Calculated properties

With GGA-PBEsol, we obtain for NaCuSe [P6_3/mmc, #194] a min. optical phonon freq. at Γ (imag. as negative) of 48.90 cm-1.
Calculations on ZrSb2O6F2 [P-3m1, #164] with SevenNet-0+D3(BJ) (machine-learned potential) yield a min. optical phonon freq. at Γ (imag. as negative) of -28.48 cm-1.
With rVV10, we obtain for In2PbCl2Br2 [C2/m, #12] a min. optical phonon freq. at Γ (imag. as negative) of 23.55 cm-1.
With GGA-PBEsol, we obtain for HgMg3Se3Te [P3m1] a min. optical phonon freq. at Γ (imag. as negative) of 22.59 cm-1.
With GGA-PBEsol, we obtain for MnCoHfSi2 [I-4m2, #119] a min. optical phonon freq. at Γ (imag. as negative) of 119.6 cm-1.
Calculations on BaHSI [P6_3mc, #186] with GGA-PBEsol yield a min. optical phonon freq. at Γ (imag. as negative) of 28.82 cm-1, a mean electronic dielectric constant ε_∞ of 3.641, an isotropically averaged refractive index n(λ → ∞) of 1.908 and a Δn (n_e − n_o) of -0.048.
Calculations on ordered GaTe0.5Se0.5 [P6_3mc, #186] (+1.6% biaxial strain in the (0001) plane) with LDA yield a min. optical phonon freq. at Γ (imag. as negative) of 18.63 cm-1.
With MACE-MPA-0 (machine-learned potential), we obtain for Ag5Pt2 [I4/mmm, #139] a min. optical phonon freq. at Γ (imag. as negative) of 39.94 cm-1.
Calculations on TaNb3Pd2Si4 [Cm, #8] with PET-OMat-S (machine-learned potential) yield a min. optical phonon freq. at Γ (imag. as negative) of 75.90 cm-1.
Calculations on ScBN2 [R3m, #160] with GGA-PBEsol yield a min. optical phonon freq. at Γ (imag. as negative) of 165.0 cm-1.
With GGA-PBEsol, we obtain for Rb3LiAg2Bi2 [Pm, #6] a min. optical phonon freq. at Γ (imag. as negative) of 36.30 cm-1.
With MACE-MPA-0+D3(BJ) (machine-learned potential), we obtain for Li2ZrBr6 [P-31m, #162] a min. optical phonon freq. at Γ (imag. as negative) of 69.07 cm-1.
With GGA-PBEsol, we obtain for Li2Ge2Se3 [C2/m, #12] a min. optical phonon freq. at Γ (imag. as negative) of -35.99 cm-1.
Calculations on PdIrNi2Ge2 [P-6m2, #187] with PET-OMat-S (machine-learned potential) yield a min. optical phonon freq. at Γ (imag. as negative) of 34.44 cm-1.
Calculations on Sr6In2O [Fm-3m, #225] with GGA-PBEsol yield a min. optical phonon freq. at Γ (imag. as negative) of -37.56 cm-1.
With SevenNet-l3i5 (machine-learned potential), we obtain for Cs2BaF4 [I4/mmm, #139] a min. optical phonon freq. at Γ (imag. as negative) of -44.32 cm-1.
Calculations on Ta4ZnPbC2 [P-6m2, #187] with PET-OMAD-S (machine-learned potential) yield a min. optical phonon freq. at Γ (imag. as negative) of 43.03 cm-1.
With GFN1-xTB (tight binding), we obtain for Pb6CdSe7 [I4/mmm, #139] a min. optical phonon freq. at Γ (imag. as negative) of 14.37 cm-1.
Calculations on C21H12OSe2 [P2/c, #13] with r²SCAN+D3(BJ) (remark: doubtful: the cells may differ in a second way, such as a distortion that only some of them made, so their differences needn't come from the stated change) yield a min. optical phonon freq. at Γ (imag. as negative) of 30.66 cm-1.
Calculations on Ti5CoSi2 [P-4m2, #115] with GGA-PBEsol yield a min. optical phonon freq. at Γ (imag. as negative) of 111.0 cm-1.
Calculations on 2H-stannic sulfide [P-3m1, #164] with LDA yield a min. optical phonon freq. at Γ (imag. as negative) of 202.7 cm-1.
With GGA-PBEsol, we obtain for FePdPtAu5 [Pmm2, #25] (remark: not the ground state) a min. optical phonon freq. at Γ (imag. as negative) of 54.77 cm-1.
Calculations on CdZr3S [Cmcm, #63] with GGA-PBEsol yield a min. optical phonon freq. at Γ (imag. as negative) of 71.26 cm-1.
Calculations on BaZnHgGa2 [Imm2, #44] with GGA-PBEsol yield a min. optical phonon freq. at Γ (imag. as negative) of 56.08 cm-1.